polar orthorhombic Hf0.5Zr0.5O2(111) thin film (space group Pca2_1) with platinum (111) top and bottom electrodes shorted together, 6 cation planes thick, ordered alloy, fcc Pt strained to fit the film, abrupt single-domain model, polarization counted from cubic fluorite, with Ta in place of all the outermost cations and 1/2 O added for each outermost cation at its top interface, polarized away from the top interface, at the interface that the polarization points away from by r²SCAN+rVV10 (remark: not checked against measurements; an electrode reconstructed; the film reconstructed here) => interfacial O–Pt contact density (O in the film, Pt in the electrode) 4.4 per nm², shortest distance from a film oxygen atom to an electrode platinum atom 1.97 Å, avg. contact length, film O to electrode Pt 2.02 Å, interfacial Ta–Pt contact density (Ta in the film, Pt in the electrode) 2.2 per nm², shortest distance from a film tantalum atom to an electrode platinum atom 3.67 Å, avg. contact length, film Ta to electrode Pt 3.67 Å